rev-vdW-DF2 run on cyclo-CH2CH2CH2CH2CH2 adsorption structure on Ru(10-15) finished: shortest H-Ru distance (adsorbate H, surface Ru) = 2.00 Å, d_C–H of the adsorbed species = 1.15 Å, maximum C-C bond length within the adsorbate = 1.55 Å